First-principles data

clean Pt(111) surface, surface Pt atom (bonded to H and 9 Pt; 0.1 Å above the adsorbate-free surface's top heavy atom) beside reacted SiH2I2 (split into SiH (on Pt), H (on Pt) and 2 × I (on Pt)), coverage 0.94 per nm²; PBEsol ΔSCF on r²SCAN+rVV10 geometries (remark: its lab check passed, but had no case like this; other products may be lower); core-level Pt 4f7/2 binding energy (from the Fermi level, calibrated to one measured line): 70.95 eV; core-level Pt 4f7/2 binding-energy shift (relative to the substrate's own line): -0.11 eV